DFT results

When Ti2TaS2Se4 in #156 is calculated with DFT (LDA), the theoretical band gap Eg is 0.0 eV.

We ran PBEsol+SOC on CrN in I4/mmm and found that its theoretical band gap Eg is 0.0 eV.

When Ni8Zn5HgGe2 in #65 ((001) plane strained biaxially by +1.6%) is calculated with SevenNet-0 (machine-learned potential), the E(ε) − E(0) is 2.592 meV atom⁻¹ and the ⟨σ∥⟩ (tension positive) is 2.093 GPa.

When IrPt2Cu3 in Pmmm is calculated with OFR2, the volume is 13 Å³/atom.

When rock-salt cadmium telluride (uniaxially strained by +1.6% along [001]) is calculated with WC, the density of states N(E) averaged over approximately EF ± 0.2 eV is 0.492 states/eV per atom and the average electron speed at the Fermi level is 5.559 10⁵ m/s.

We ran PET-OMat-S (machine-learned potential) on IrCoRhAl4 in #38 ((001) plane strained biaxially by -2%) and found that its volume is 14 Å³/atom.

When Ti2SiGeO8 in #119 is calculated with DFT-HSE06, the electron band mass is 3.03 m_e.

We ran r2SCAN+D4 on fluorosilane (SiH3F) in #14 (remark: doubtful: the differences between the cells may be largely numerical noise or rounding) and found that its theoretical lowest direct band-gap energy E_dir is 6.650 eV.